According to HSE06 on r2SCAN+rVV10 geometries, the 180° ferroelectric domain wall parallel to (100) in the polar orthorhombic (Pca2_1) phase of ZrO₂ (with the tetragonal pattern kept and the polar layers in register, under +2% biaxial strain normal to the polar axis) (remark: not checked against measurements) has a calculated band gap (of a single domain, on the supercell's k-mesh) of 5.53 eV, a calculated band gap (with the walls, on the supercell's k-mesh) of 5.53 eV, a valence band edge relative to a single domain's of -0.01 eV and a conduction band edge relative to a single domain's of -0.01 eV. According to HSE06 on r2SCAN+rVV10 geometries, wurtzite GaN doped with 16.7% Gd on the cation sites ((0001) film, biaxial strain ε = +1%, one Ga₄₀Gd₈N₄₈ quasirandom cell, lowest-lying unconstrained +P to −P path found, 48 f.u.) (remark: 4f levels left out) has a calculated band gap (at the transition state) of 2.74 eV.